crystal, case, theory, shortest Si-N distance from the solute [Å], Bader charge of the Si solute [e], Voronoi volume of the Si solute [Å³]
Si substituting for Ti at the Σ5 (210)[001] symmetric tilt grain boundary in rock-salt TiN, "most stable site, one solute atom per 0.80 nm²", r²SCAN, 1.74, 0.91, 14.1